First-principles data

GFN1-xTB (tight binding) run on CoNiSi2 in #31, -1% biaxial strain in the (100) plane finished: strain-induced change in total energy = 1.576 meV/atom, avg. in-plane stress (+ = tension) = -1.580 GPa
PBEsol run on Se in Pm-3m, +1.2% biaxial strain in the (001) plane (remark: doubtful) finished: strain-induced change in total energy = 3.811 meV/atom
SevenNet-l3i5 (machine-learned potential) run on PtPdNi2 in #12, -2% uniaxial strain along [100] finished: strain-induced change in total energy = 3.800 meV/atom, tension-positive uniaxial stress = -4.519 GPa
PET-OMat-S (machine-learned potential) run on ordered In0.25Ga0.75P0.75Sb0.25 in #25, +2.4% uniaxial strain along [100] finished: strain-induced change in total energy = 2.703 meV/atom, tension-positive uniaxial stress = 1.472 GPa
PBEsol run on zinc-blende GaAs in F-43m, -2% biaxial strain in the (110) plane finished: strain-induced change in total energy = 9.217 meV/atom, avg. in-plane stress (+ = tension) = -3.158 GPa
r2SCAN run on RuCo2NiSi8 in Cm, +2.25% shear strain between [001] and [010] (remark: doubtful) finished: strain-induced change in total energy = 1.374 meV/atom
PET-MAD-S 1.6 (machine-learned potential) run on TiN, +1.5% uniaxial strain along [111] finished: strain-induced change in total energy = 1.993 meV/atom, tension-positive uniaxial stress = 4.560 GPa
LDA run on Mg2AsBr in R-3m, -1% biaxial strain in the (10-10) plane finished: strain-induced change in total energy = 1.566 meV/atom, avg. in-plane stress (+ = tension) = -1.150 GPa
PBEsol run on SnO2, ultrathin sheet, +1% uniaxial strain in its plane, at right angles to a shortest lattice vector finished: strain-induced change in total energy = 1.045 meV/atom, uniaxial stress as force per unit width (positive for tension) = 1.230 N/m
PBEsol run on Ge2Sb2Se2Te3 in #8, +2.4% biaxial strain in the (001) plane, other dimensions held finished: strain-induced change in total energy = 10.10 meV/atom, avg. in-plane stress (+ = tension) = 2.307 GPa
PBE run on Cd3Se2Te in #156, +1.2% shear strain between [1-100] and [11-20] finished: strain-induced change in total energy = 0.234 meV/atom, shear stress component = 0.189 GPa
PBEsol run on In2GeSiO7 in Cm, -2% uniaxial strain along [100] finished: strain-induced change in total energy = 1.694 meV/atom, tension-positive uniaxial stress = -1.994 GPa
PBEsol run on ZrWTe8 in #89, +3.6% biaxial strain in the (001) plane finished: strain-induced change in total energy = 20.23 meV/atom, avg. in-plane stress (+ = tension) = 2.832 GPa
PBE+D3(BJ) run on TiSn2S4Se2 in #164, -1.6% biaxial strain in the (0001) plane finished: strain-induced change in total energy = 5.582 meV/atom, avg. in-plane stress (+ = tension) = -2.491 GPa
HSE06 run on ordered Si0.5Ge0.5 in #51, +3.6% uniaxial strain along [001] (remark: doubtful: it includes the strain energy of another functional's geometry) finished: strain-induced change in total energy = 18.58 meV/atom
PBE run on β-Si3N4, +4.5% shear strain between [0001] and [11-20] finished: strain-induced change in total energy = 6.703 meV/atom, shear stress component = 4.482 GPa